Crystal & Space group & Method & Density of states within about 0.4 eV of the Fermi level [states/eV per atom] \\
\hline
Sc5Rh2Au & Fmmm & r2SCAN-L & 0.936 \\